monoclinic HfO2, Nb substituting for Hf paired with the H interstitial, charge -1, spin 1/2, about C1 symmetry, nucleus: Nb with 1 H at 1.76 Å and 7 O at 2.08 to 2.32 Å, part of the defect and with the most spin / r²SCAN on HSE06 geometries / site spin magnetisation (Voronoi-cell integration): 0.769 electrons